Computed values

## hexagonal GST-147 (P-3m1), uniaxial [11-20] strain of +1.5%
LDA results
volume per atom: 30 Å3/atom

## WRuCoNi (Pmmm)
WC results
magnetic moment: 0.2 Bohr magnetons per atom

## AlSe (aluminum monoselenide) (Fm-3m)
MACE-MPA-0 (machine-learned potential) results
volume per atom: 20 Å3/atom

## Mn₅Os (Cmmm)
PBEsol results
remark: doubtful
frequency of the lowest Γ-point optical mode (negative values denote imaginary frequencies): 139.0 cm⁻¹

## InAlSe₃ (Cc)
HSE06 results
average distance from the Se site to its first coordination shell: 2.509 Å

## V₂MoAu (P4/mmm)
HSE06 results
remark: without LO-TO splitting
highest-frequency Γ mode without LO–TO splitting: 295 cm⁻¹

## SrCuTeF (P4/nmm), -2.4% uniaxial strain along [100]
r2SCAN+SOC results
E_strained − E_unstrained: 3.374 meV atom⁻¹
σ (uniaxial, tension positive): -2.188 GPa

## HgCdZn₂Te₄ (P-4m2)
PBEsol results
enthalpy of formation: -0.3 eV per atom

## PGaO₂S (P4mm)
DD-r2SCANH results
computed minimum vertical band gap: 2.320 eV

## Ga₅P₂As₂Sb (Imm2)
r2SCAN results
CBM effective mass: 0.07 m₀

## Cd₃Sn₂SeTe₄ (I4mm)
PET-OMAD-S (machine-learned potential) results
volume per atom: 28 Å3/atom

## NbPd₂Zn (I4/mmm)
MACE-MPA-0 (machine-learned potential) results
volume per atom: 16 Å3/atom